Simulation summary

Cu2InAlSe4(100) in I-42m, No. 121, thickness t = 14.2 Å / DFT (PBEsol) / average nearest-neighbor distance 2.406 Å / vertical distance between the film's topmost and bottommost nuclei 13.89 Å / shortest interatomic distance d_min 2.295 Å
MnFe2Co3 in Cmmm, No. 65 / DFT (PBEsol) / electronic DOS in a window of about ±0.2 eV centered on the Fermi energy 1.230 states/eV per atom / spin polarisation near the Fermi level -13.43 % / maximum site-projected spin moment 2.567 μ_B